DFT results

Sc₂Rh₆B (Fm-3m) by HSE → frequency of the lowest Γ-point optical mode (negative values denote imaginary frequencies) 125.1 1/cm
CsSbCl₆ (R-3) by PBEsol+D3(BJ) → frequency of the lowest Γ-point optical mode (negative values denote imaginary frequencies) 51.72 1/cm
MnAl (P4/mmm) by DFT-LDA → frequency of the lowest Γ-point optical mode (negative values denote imaginary frequencies) 347.5 1/cm
CdPbAsSb (Cc) by SevenNet-0 (machine-learned potential) → frequency of the lowest Γ-point optical mode (negative values denote imaginary frequencies) 32.25 1/cm
Ba₂SeH₂ (P-3m1), at 2 GPa by r²SCAN → frequency of the lowest Γ-point optical mode (negative values denote imaginary frequencies) 75.59 1/cm, average high-frequency dielectric constant 4.169, polarization-averaged long-wavelength refractive index 2.042, birefringence (ne − no) -0.006
LuTaSe4 (P2/c), -1% uniaxial strain along [010] by GGA-PBEsol → frequency of the lowest Γ-point optical mode (negative values denote imaginary frequencies) 39.45 1/cm
W (P6/mmm) by EAM (force field) (remark: doubtful: it relaxed to a cell whose proportions differ from the given one's by over 8%) → frequency of the lowest Γ-point optical mode (negative values denote imaginary frequencies) -75.77 1/cm
hcp Ti, +2.4% biaxial strain in the (10-10) plane, other dimensions held by r²SCAN → frequency of the lowest Γ-point optical mode (negative values denote imaginary frequencies) 130.3 1/cm